Calculated properties

crystal  case  theory  remark  shortest Cl–Hf distance between the molecule and the surface (Cl in the molecule, Hf in the surface) [Å]  shortest Hf–O distance between the molecule and the surface (Hf in the molecule, O in the surface) [Å]  vertical distance of the precursor's Hf above the undisturbed layer's highest heavy atom [Å]  net Bader charge on the adsorbed molecule [e]
amorphous HfO₂ with 6.7×10¹⁴ OH/cm²  HfCl4 adsorbed on a full inhibitor layer of pivalic acid (bound by tBuCOOH + OH* → C5H9O2* + H2O; 3.3 per nm²), less one molecule per cell,, cell footprint 1.19 nm²  r2SCAN+rVV10  one patch of a glass that a learned potential made  2.81  2.10  -2.9  -0.07